DFT results

NaO [Cmce], (110) surface, 6.4 Å film by hybrid DFT (HSE06) -> calculated lowest direct bandgap 3.252 eV
cesium strontium zinc selenide Cs₂SrZn₂Se₄ [C2/m] by hybrid DFT (HSE06) -> calculated lowest direct bandgap 2.783 eV
lithium bromide LiBr, (112̄0) thin film, approximately 8 Å thick, with I on the outermost Br sites by PBEsol+D3(BJ) -> calculated lowest direct bandgap 4.551 eV
Cs₂NbSeCl₅ [I4mm] by DFT (r2SCAN) -> calculated lowest direct bandgap 1.957 eV
La₃PAs₂ [Immm] by DFT (r2SCAN) (remark: doubtful: the gap is so narrow that the bands may be crossed or inverted) -> calculated lowest direct bandgap 0.382 eV
YbOBr [P4/nmm], freestanding sheet, 3L by HSE06+D3(BJ) (remark: 4f levels left out) -> calculated lowest direct bandgap 5.688 eV
ordered In₀.₈Al₀.₂As₀.₆Sb₀.₄(010) surface [Cm], film thickness 6.5 Å by DFT (r2SCAN) -> calculated lowest direct bandgap 0.854 eV
yttrium sulfide YS₂ [C2/m] by r2SCAN+SOC -> calculated lowest direct bandgap 2.468 eV